DFT results

[r²SCAN+rVV10] Bi₃SbTe₆ [#166], Mg interstitial, ordered phase of the alloy: net atomic charge of Mg from Bader analysis, defect charge state +2 = 1.62 e